DFT results

When the tetragonal Ag3InGa2Se6 (105) surface (I-4) (Se termination above Ga, Se and InSe, from the bulk band edges) is calculated with r2SCAN+rVV10, the electron affinity is 4.99 eV.
When the (010) surface of SrGa2Te4 (Cccm) (ending in half a plane of Sr over Te, from the bulk band edges) is calculated with HSE06, the electron affinity is 3.20 eV.
When the (010) surface of Al2SiO4F2 (Pnma) (ending in F over AlO, from the bulk band edges) is calculated with r²SCAN, the electron affinity is 3.10 eV.
We ran r²SCAN on the (10-11) surface of DyZnPO (R-3m) (ending in Zn over P and O, from the bulk band edges) (remark: 4f levels left out) and found that its electron affinity is 2.37 eV.
When the tetragonal Ag2InGaS4 (101) surface (I-4) (S termination above Ga, from the bulk band edges) is calculated with r²SCAN, the electron affinity is 4.92 eV.
When the monoclinic Zn4V2O9 (001) surface (P21) (2 O (out of 3 O) termination above O, V, a half layer of V, O, ZnO, O (out of 3 O) and 2 O, from the bulk band edges) is calculated with HSE06, the electron affinity is 5.91 eV.
We ran r²SCAN on the monoclinic Sr2WO5 (001) surface (C2/c) (a half layer of O termination above Sr, from the bulk band edges) and found that its electron affinity is 1.82 eV.
When a (100)-oriented surface of monoclinic SrLaO2(O2) (Cm) (O termination above O, O and Sr, from the bulk band edges) is calculated with HSE06, the electron affinity is 4.37 eV.
We ran r2SCAN+U on the tetragonal Ca2MnO4 (100) surface (I4/mmm) (Ca2MnO4 termination above Ca2MnO4, from the bulk band edges) and found that its electron affinity is 3.83 eV.
We ran HSE06 on the (010) surface of ZrVO4 (P2/c) (ending in 2 O over Zr, from the bulk band edges) and found that its electron affinity is 4.59 eV.
We ran HSE06 on the monoclinic Ag2CdGeTe3Se (010) surface (Cm) (AgTe termination above AgTe, from the bulk band edges) and found that its electron affinity is 5.08 eV.
We ran r²SCAN on the monoclinic Ag3SnP7 (001) surface (P21/m) (3 Ag termination above 3 P, from the bulk band edges) and found that its electron affinity is 3.95 eV.